Calculated properties

formula  space group  theory  energy of formation [eV/atom]
hexagonal YHfPt4Al2  P-6m2  PBEsol  -1.1